compound  space group  case  functional  remark  result  lab value
CdMg3Se2Te2  Cmm2  -  PBE  -  density 3.998 g/cm3; mean nearest-neighbour (NN) spacing 2.678 angstrom; lattice constant a 8.895 angstrom; lattice constant b 8.908 angstrom; unit cell dimension c 6.273 angstrom; mean bond length at the Mg site for 4-fold coordination 2.708 angstrom  -
cinnabar CdTe  P3121  (10-10) surface, 9.1 Å film  PBEsol  -  E_vac − E_VBM 5.01 eV  CdTe (F-43m): ionisation energy = 5.7 eV
Ge₄Si₇Sn  P1  neutral vacant Si site (Va_Si) (site 6 of 7), supercell size: 24 atoms, reference: pure elements  LDA  doubtful: it includes the strain energy of another functional's geometry  defect formation enthalpy ΔHf 1.82 eV  -
C15 ScAl2  Fd-3m  -  PBE  -  density of states within about 0.4 eV of the Fermi energy 0.545 states/eV per atom  -